Calculated properties

* Fe3Ni5Pt4 (space group Pmmm), -1.2% uniaxial strain along [001]: EAM (force field) mean atomic volume 12 Å3/atom
* Cr2Cu3F12Li (space group Cmmm): PBE+U largest atomic spin magnetic moment 2.940 μB
* 2H-AsIn, +2% uniaxial strain along [1-100]: PET-OMAD-S (machine-learned potential) lowest ω_opt(Γ) (< 0 if imaginary) 38.87 cm⁻¹
* FeNi6Pt (space group Fm-3m): PBEsol c44 142.6 GPa, largest atomic spin magnetic moment 2.966 μB, VRH Poisson's ratio 0.305, polycrystalline longitudinal elastic wave velocity v_l 5.731 km/s, polycrystalline shear wave velocity 3.037 km/s, elastic Debye temperature θ_D 451.9 K